DFT results

compound, system, method, remark, "distance from the Cl atom to its nearest neighbour, Zr (charge -3) [Å]"
ferroelectric orthorhombic zirconium(IV) oxide, Cl interstitial (Cl_i), r²SCAN, this charge state isn't settled, 2.41